Calculated properties

Within r²SCAN+rVV10, O-deficient, Ca-doped monoclinic HfO₂ (P21/c), 3.12% of cation sites holding Ca and 1.56% of O sites empty for charge neutrality (in-plane lattice fixed to the polar phase's (111) plane at 0% biaxial strain, most stable orientation of this phase, one Hf₃₁CaO₆₃ special quasirandom structure) (remark: not checked against measurements; the monoclinic phase is strongly distorted) is found to have a smallest pseudocubic lattice constant of 5.053 Å, a median of the three pseudocubic lattice parameters of 5.159 Å and a longest pseudocubic axis of 5.391 Å.